Simulation summary

CH2C(O)CC(CH)O on O/Ir(211) at an O precoverage of 3.7 atoms/nm², 1.09 nm² of surface per periodic cell
functional: r2SCAN+rVV10//rev-vdW-DF2
remark: the same calculation in rev-vdW-DF2 missed its lab check on clean surfaces
formation energy (against CH4(g), H2O(g) and H2(g)): 6.61 eV
change in adsorption energy from the clean surface (positive if weaker): 1.17 eV

Al vacancy near the interface of pseudomorphic Al0.25Ga0.75N on GaN(0001), 6.1 Å into the Al0.25Ga0.75N from interface 2, the N face, (000-1), of GaN against Al0.25Ga0.75N, at a site bonded to 4 N, Fermi level at the VBM of GaN, against fcc Al
functional: r2SCAN
remark: one site in one model; not checked against measurements
formation energy (charge 0): 9.37 eV
formation energy (charge -1): 10.27 eV
formation energy (charge -2): 11.57 eV
formation energy (charge -3): 13.17 eV

N_O in amorphous Ga-Zn oxide (Ga:Zn = 1:2), O site originally coordinated by Ga (1.85 Å) and three Zn (2.01, 2.01, 2.10 Å), E_F at the CBM, referenced to ½N2 and ½O2
functional: r2SCAN
remark: a learned potential made the glass; not checked against measurements, and a related check on crystals missed; one site in one model; may include the glass's own relaxation
formation energy (charge +1): 6.07 eV
formation energy (charge -1): 3.45 eV

oxygen interstitial (O_i) in a-In-Ga-Zn-O with In:Ga:Zn = 3:1:2, site whose q = 0 optimized structure is a peroxide, cation distances 1.93 Å (Zn) and 2.44 Å (In) for one O, 2.27, 2.31 and 2.32 Å (all In) for the other, n-type limit with E_F at the CBM, ½O2 reservoir
functional: HSE06 (relaxed in HSE06)
remark: a learned potential made the glass; not checked against measurements, and a related check on crystals missed; one site in one model
formation energy (charge 0): 1.15 eV

interstitial chlorine near the interface between amorphous Al2O3 and the underlying amorphous InGa3Zn2O8, 1.3 Å into the amorphous InGa3Zn2O8 from interface 2, bonded to 1 Ga + 1 In + 1 Zn at charge +1, bonded to 1 Ga + 1 Zn at charge -1, Fermi level at the VBM of amorphous InGa3Zn2O8, against Cl2 molecules
functional: r2SCAN
remark: one site in one model; includes a wider rearrangement of the stack; the defect moves or rebonds away from this site; not checked against measurements
formation energy (charge 0): 1.05 eV
formation energy (charge -1): 1.39 eV

O vacancy near the interface of amorphous SiO2 on monolayer MoS2, within amorphous SiO2 at 3.5 Å from interface 2, bonded neighbors of site: 2 Si, E_F − E_V(monolayer MoS2) = 0, vs. molecular O2
functional: HISS
remark: one site in one model; includes a wider rearrangement of the stack; not converged with the cell's size; not checked against measurements
formation energy (charge +2): 5.46 eV
formation energy (charge +1): 6.27 eV

Rh(C2H4)2Cp adsorbed on Rh(211) precovered with 11.2 H per nm², 1.78 nm² cell
functional: r2SCAN+rVV10//rev-vdW-DF2
remark: the same calculation in rev-vdW-DF2 missed its lab check on clean surfaces; the slab's lower magnetic state isn't used
formation energy (against Rh(C2H4)2Cp(g)): -2.90 eV
change in adsorption energy from the clean surface (positive if weaker): 0.60 eV

interstitial H near the interface of Hf0.5Zr0.5O2/SiO2 on Si(001), 0.7 Å into the amorphous SiO2 from interface 2, the first interface of SiO2 with Hf0.5Zr0.5O2, bonded to 1 O at charge +1, bonded to 1 Hf at charge -1, Fermi level at the VBM of Si, against H2 molecules
functional: HSE06
remark: one site in one model; its depth differs with its charge; not checked against measurements
formation energy (charge -1): 0.69 eV

near-interfacial V_Si center in a HfSiO4-on-Si(001) stack, upper Si(001)/HfSiO4 interface 1, 1.8 Å into the Si, site with 4 Si bonding partners, E_F at the VBM of Si, against Si
functional: r2SCAN
remark: one site in one model; the defect moves or rebonds away from this site; includes a wider rearrangement of the stack; not checked against measurements
formation energy (charge 0): 2.92 eV

CH3CCH2 adsorbed on Al-terminated Ni2Al3(10-11)
functional: r2SCAN+rVV10//rev-vdW-DF2
remark: the same calculation in rev-vdW-DF2 missed its lab check
formation energy (against CH4(g) and H2(g)): 2.34 eV

CCCC(C)O adsorbed on Al/Cu-terminated θ-CuAl2(101)
functional: r2SCAN+rVV10//rev-vdW-DF2
remark: the same calculation in rev-vdW-DF2 missed its lab check
formation energy (against CH4(g), H2O(g) and H2(g)): 9.83 eV

amorphous indium zinc oxide (In:Zn = 1:1 in atomic ratio) with interstitial oxygen, at a site where it rests at charge 0 as a peroxide ion, with O bonded to Zn at 1.99 Å, In at 2.13 Å, Zn at 2.46 Å, and O bonded to Zn at 1.94 Å, In at 2.42 Å, Fermi level at the conduction band minimum, against ½O2
functional: r2SCAN
remark: a learned potential made the glass; not checked against measurements, and a related check on crystals missed; one site in one model
formation energy (charge 0): 0.66 eV

As substituting for Si near the interface between Si4O5N2 and Si(001), 1.6 Å into the amorphous Si4O5N2 from interface 2, at a site bonded to 1 N + 3 O, Fermi level at the VBM of Si, against grey As and Si
functional: HISS
remark: one site in one model; includes a wider rearrangement of the stack; not checked against measurements
formation energy (charge 0): 5.02 eV
formation energy (charge -1): 6.49 eV

interstitial H near the interface of SiO2 on relaxed Si0.75Ge0.25(001), 0.2 Å into the Si0.75Ge0.25 from interface 1, bonded to 2 Si at charge +1, bonded to 1 Si at charge -1, Fermi level at the VBM of Si0.75Ge0.25, against H2 molecules
functional: r2SCAN
remark: one site in one model; not checked against measurements
formation energy (charge +1): 0.70 eV
formation energy (charge 0): 1.36 eV

Zr(N(CH3)2)3Cp adsorbed on Si-terminated ZrSi2(021) (axes c < a < b)
functional: optB88-vdW//rev-vdW-DF2
remark: the same calculation in rev-vdW-DF2 missed its lab check
formation energy (against Zr(N(CH3)2)3Cp(g)): -1.50 eV
formation energy (against Zr(s), CH4(g), NH3(g) and H2(g)): 7.31 eV

O_i near the SiO2/Al0.25Ga0.75N interface, both polar faces of Al0.25Ga0.75N, 0.5 Å into the amorphous SiO2 from interface 2, the N face, (000-1), of Al0.25Ga0.75N against SiO2, bonded to 2 Si at charge 0, bonded to 1 Ga + 1 Si at charge -2, Fermi level at the VBM of Al0.25Ga0.75N, against O2 molecules
functional: r2SCAN
remark: one site in one model; the defect moves or rebonds away from this site; not checked against measurements
formation energy (charge 0): -0.63 eV